{"formula": "Ba2ZnPtO6", "sg": "Fm-3m", "xc": "r²SCAN", "electronic DOS at the Fermi energy [per eV per atom]": 0.31}